Relaxed structures from a DFT study of the etch step HF(g) → F (on 3 Zn) + H (on 1 O), with the surface's O-Zn parted (HF splitting its H-F bond, starting over Zn and O) on fluorinated wurtzite ZnO(10-10), with 11.9 F per nm²

They can include metastable forms, forms that only their symmetry keeps from distorting, and reference structures, such as a clean host or a free molecule. Many lattices were held, and may come from another functional. Learned potentials proposed many of the starting structures, and made any amorphous part.

A slab (33 F, 1 H, 48 O and 64 Zn atoms), relaxed in r2SCAN+rVV10 with the first 72 atoms held:
146
Lattice="12.9027 0 0 0 10.3924 0 0 0 27.5" pbc="T T F"
F 0.228 5.084 6
F 6.679 5.086 6.001
F 0.231 10.291 6
F 6.679 10.28 6.001
F 3.348 4.795 6.56
F 9.8 4.792 6.567
F 3.35 9.99 6.565
F 9.803 9.985 6.575
Zn 5.143 0.086 7.165
Zn 11.598 0.092 7.163
Zn 5.142 5.278 7.165
Zn 11.596 5.282 7.165
Zn 1.609 5.006 7.352
Zn 8.059 5.004 7.354
Zn 1.609 10.204 7.354
Zn 8.057 10.197 7.355
O 4.894 1.881 7.752
O 11.345 1.885 7.753
O 4.891 7.072 7.755
O 11.343 7.074 7.755
F 1.657 1.815 7.924
F 8.106 1.809 7.923
F 1.655 7.01 7.924
F 8.105 7.008 7.924
Zn 6.365 2.623 8.646
Zn 12.816 2.628 8.646
O 0.067 4.546 8.565
O 6.515 4.541 8.564
Zn 6.362 7.818 8.645
Zn 12.815 7.821 8.645
O 0.065 9.74 8.562
O 6.511 9.736 8.564
Zn 3.394 2.386 8.68
Zn 9.843 2.387 8.68
Zn 3.392 7.582 8.68
Zn 9.842 7.583 8.68
F 2.96 4.326 8.984
F 9.396 4.321 8.989
F 2.952 9.521 8.988
F 9.393 9.515 8.994
Zn 0.012 5.168 10.414
Zn 6.463 5.165 10.413
Zn 0.011 10.362 10.412
Zn 6.462 10.361 10.413
O 0.014 1.943 10.505
O 6.466 1.941 10.506
O 0.015 7.141 10.506
O 6.466 7.138 10.506
O 3.229 1.921 10.573
O 9.68 1.92 10.573
O 3.228 7.118 10.574
O 9.68 7.115 10.574
Zn 3.212 5.186 10.766
Zn 9.664 5.185 10.766
Zn 3.213 10.382 10.767
Zn 9.664 10.382 10.767
Zn 1.595 2.583 11.441
Zn 4.875 2.57 11.447
Zn 8.046 2.583 11.441
Zn 11.327 2.569 11.447
Zn 1.595 7.781 11.441
Zn 4.876 7.765 11.447
Zn 8.047 7.78 11.441
Zn 11.326 7.766 11.447
O 1.552 4.545 11.519
O 4.884 4.542 11.481
O 8.002 4.544 11.52
O 11.336 4.541 11.481
O 1.551 9.742 11.519
O 4.884 9.737 11.481
O 8.002 9.741 11.52
O 11.336 9.738 11.481
O 1.56 1.911 13.298
O 4.945 1.942 13.324
O 11.333 1.949 13.317
O 8.021 1.974 13.327
Zn 11.379 5.193 13.328
O 8.006 7.148 13.311
O 1.56 7.171 13.336
O 11.354 7.156 13.343
Zn 11.373 10.371 13.344
Zn 8.024 0.007 13.374
Zn 1.595 5.206 13.387
Zn 4.882 5.187 13.357
Zn 8.022 5.186 13.369
O 4.856 7.165 13.369
Zn 1.588 10.325 13.401
Zn 4.915 10.354 13.364
Zn 3.24 2.509 14.025
Zn 9.672 7.815 14.011
Zn 9.684 2.59 14.062
O 3.234 4.455 14.176
O 9.716 4.541 14.232
Zn 3.195 7.852 14.188
O 9.694 9.748 14.218
O 0.004 4.498 14.32
O 6.467 4.56 14.343
O 6.488 9.737 14.34
O 3.274 9.801 14.262
Zn 0.026 2.512 14.373
Zn 6.467 2.584 14.435
Zn 6.455 7.771 14.419
O 12.887 9.757 14.356
Zn 0.03 7.778 14.479
F 2.941 6.682 15.805
F 9.442 7.002 15.835
F 9.595 1.796 15.9
F 3.169 1.896 15.895
Zn 3.426 4.765 16.091
Zn 9.768 5.076 16.065
F 1.699 8.878 16.14
Zn 9.943 10.158 16.089
Zn 6.323 0.023 16.188
O 12.875 1.993 16.229
Zn 12.842 5.076 16.156
Zn 6.365 5.257 16.195
Zn 0.131 0.001 16.265
O 6.561 1.938 16.279
O 12.782 6.973 16.271
O 6.56 7.164 16.278
Zn 3.232 10.252 16.281
F 1.641 4.383 16.94
F 8.145 4.43 16.943
F 8.175 9.651 16.877
O 4.837 9.656 17.026
O 4.935 4.477 17.091
O 11.423 9.794 17.132
O 11.227 4.443 17.168
Zn 1.622 7.357 17.404
Zn 11.494 2.34 17.545
Zn 8.053 2.393 17.486
Zn 8.081 7.673 17.486
F 1.714 0.404 17.556
Zn 11.635 7.962 17.632
Zn 1.585 2.379 17.652
Zn 5.153 2.689 17.707
Zn 5.135 7.887 17.653
H 11.192 4.825 18.059
F 3.37 7.302 18.232
F 9.852 7.342 18.245
F 9.764 2.219 18.356
F 3.375 2.445 18.417
F 0.04 2.728 18.795
F 0.273 7.602 18.778
F 6.697 7.774 18.827
F 6.697 2.461 18.863
